DFT results

compound & system & method & remark & mean energy of the second-lowest majority-spin Ce f level in the conduction band (above the valence band edge) [eV] & bottom of the second-lowest majority-spin Ce f level in the conduction band (above the valence band edge) [eV] & top of the second-lowest majority-spin Ce f level in the conduction band (above the valence band edge) [eV] & filling of the second-lowest majority-spin Ce f level in the conduction band [%] & share on Ce of the second-lowest majority-spin Ce f level in the conduction band [%] \\
\hline
Ce-doped InGaZnO$_{4}$ (R3m, 6.25% of Ga sites, 7.7×10²⁰ cm⁻³) & crystal with Ga and Zn in separate layers, periodic array of neutral dopants, at the undoped r2SCAN lattice, no spin-orbit coupling & TASK on r2SCAN geometries & not checked against measurements; its carriers are neither clearly free nor bound & 3.79 & 3.23 & 4.07 & 0.0 & 93 \\